Computed values

| compound | case | functional | remark | result |
|---|---|---|---|---|
| bare RuAl(110) | I atom (in I3Ti; bonded to Ti, and to 2 Ru of the surface; one of 2 alike) of reacted TiI4 (split into I3Ti (on Al and Ru) and I (on Al and Ru)), coverage 1.00 per nm² | r²SCAN ΔSCF on r²SCAN+rVV10 geometries | not checked against measurements; other products may be lower | core-level I 3d5/2 binding-energy shift (relative to I bonded to Ti in gaseous titanium tetraiodide, after adding the adsorbate-free surface's work function) -1.65 eV; initial-state part of the I 3d5/2 shift (relative to I bonded to Ti in gaseous titanium tetraiodide, after adding the adsorbate-free surface's work function) 0.55 eV; final-state (screening) part of the I 3d5/2 shift (relative to I bonded to Ti in gaseous titanium tetraiodide, after adding the adsorbate-free surface's work function) -2.20 eV |
| bare (0001) surface of α-Al2O3 | I atom (in HfI3; bonded to Hf, and to Al of the surface; one of 3 alike) of reacted HfI4 (split into HfI3 (on Al and O) and I (on Al)), surface coverage 0.73 nm⁻² | PBEsol ΔSCF on r²SCAN+rVV10 geometries | not checked against measurements; other products may be lower | I 3d5/2 BE shift (reference: I attached to Hf in HfI4 vapor) -0.64 eV |
| HfO2 (amorphous, 6.7 surface OH per nm²) | I atom (bonded to Hf of the surface; accepting an H bond from O) of reacted HI (split into I (on Hf) and H (on O)), surface coverage 0.84 nm⁻² | HSE06 ΔSCF on r²SCAN+rVV10 geometries | not checked against measurements; one small patch, and a learned potential made the glass; other products may be lower | I 3d5/2 BE shift (reference: I attached to H in HI vapor) -4.66 eV |
| bare Cu(111) | I atom (in H2ISi; bonded to Si, and to 3 Cu of the surface) of reacted SiH2I2 (split into H2ISi (on Cu) and I (on Cu)), coverage 1.14 per nm² | PBEsol ΔSCF on r²SCAN+rVV10 geometries | not checked against measurements; other products may be lower | BE(I 3d5/2) + Φ(adsorbate-free surface) − BE(I 3d5/2, I bonded to Si in SiH2I2 gas) -1.89 eV |
| chlorine-passivated Si(100)-2×1 surface with a single Cl on every dimer atom | I atom (in HfI3; bonded to Hf; one of 3 alike) of reacted HfI4 (split into ClHfI3 (with Cl from the slab, with no bond to the surface) and I (on Si)), surface coverage 0.85 nm⁻² | HSE06 ΔSCF on r²SCAN+rVV10 geometries | not checked against measurements; other products may be lower | I 3d5/2 BE shift (reference: I attached to Hf in HfI4 vapor) -0.90 eV |
| bare NiAl(110) | I atom (bonded to 2 Ni and 2 Al of the surface) of reacted TiI4 (split into I3Ti (on Ni) and I (on Al and Ni)), coverage 1.08 per nm² | PBEsol ΔSCF on r²SCAN+rVV10 geometries | not checked against measurements; other products may be lower | core-level I 3d5/2 binding-energy shift (relative to I bonded to Ti in gaseous titanium tetraiodide, after adding the adsorbate-free surface's work function) -1.40 eV |
| clean Mo(110) surface | I atom (bonded to C, and to 3 Mo of the surface) of intact adsorbed EtI, surface coverage 0.89 nm⁻² | RPBE ΔSCF on r²SCAN+rVV10 geometries | not checked against measurements; at best metastable, as a reacted form is lower | core-level I 3d5/2 binding-energy shift (relative to I bonded to C in gaseous EtI, after adding the adsorbate-free surface's work function) -1.28 eV |
| SiO2(101) (α-cristobalite, single SiOH: 4.9 nm⁻²) | I atom (in HfI3; bonded to Hf; accepting an H bond from O; one of 3 alike) of the adsorbed product of the step O-H* + HfI4 → O-HfI3* + HI, surface coverage 0.61 nm⁻² | PBEsol ΔSCF on r²SCAN+rVV10 geometries | not checked against measurements; the product may have lower forms | I 3d5/2 BE shift (reference: I attached to Hf in HfI4 vapor) -0.99 eV |
| bare Ir(111) | I atom (bonded to 3 Ir of the surface) of reacted HfI4 (split into HfI3 (on Ir) and I (on Ir)), coverage 0.98 per nm² | r²SCAN ΔSCF on r²SCAN+rVV10 geometries | not checked against measurements; other products may be lower | BE(I 3d5/2) + Φ(adsorbate-free surface) − BE(I 3d5/2, I bonded to Hf in HfI4 gas) -0.92 eV; initial-state contribution to the iodine 3d5/2 chemical shift from iodine bonded to hafnium in HfI4 vapour, corrected by adding the adsorbate-free substrate's work function 1.98 eV; I 3d5/2 final-state shift (screening part only) vs. Hf-bonded I in HfI4(g), after adding the adsorbate-free surface work function -2.90 eV |
| (2×2)-O/Ru(0001) (0.25 ML, hcp hollow) | I atom (bonded to 3 Ru of the surface; one of 3 alike) of reacted TiI4 (split into ITi (on O and Ru) and 3 × I (on Ru)), surface coverage 0.99 nm⁻² | r²SCAN ΔSCF on r²SCAN+rVV10 geometries | not checked against measurements; other products may be lower | core-level I 3d5/2 binding-energy shift (relative to I bonded to Ti in gaseous titanium tetraiodide, after adding the adsorbate-free surface's work function) -1.28 eV; initial-state part of the I 3d5/2 shift (relative to I bonded to Ti in gaseous titanium tetraiodide, after adding the adsorbate-free surface's work function) 1.17 eV; final-state (screening) part of the I 3d5/2 shift (relative to I bonded to Ti in gaseous titanium tetraiodide, after adding the adsorbate-free surface's work function) -2.45 eV |
| pristine Si0.5Ge0.5(100) with buckled dimers in a p(2×2) arrangement | I atom (in H2ISi; bonded to Si, and to Si of the surface) of reacted SiH2I2 (split into H2ISi (on Ge and Si) and I (on Si)), surface coverage 0.82 nm⁻² | r²SCAN ΔSCF on r²SCAN+rVV10 geometries | not checked against measurements; one random arrangement of the alloy; other products may be lower | I 3d5/2 BE shift (reference: I attached to Si in SiH2I2 vapor) -0.93 eV; I 3d5/2 XPS shift due to initial-state effects, relative to Si-bound I in SiH2I2 vapor 1.36 eV; final-state contribution to the I 3d5/2 core-level shift relative to I bonded to Si in gas-phase SiH2I2 -2.29 eV |